Simulation summary

rVV10 predicts that Ti2Mo2S5Te3 (P3m1) (+2.25% uniaxial strain along [1-100], other dimensions held) has a softest optical mode frequency at q = 0 (negative if unstable) of 12.72 1/cm.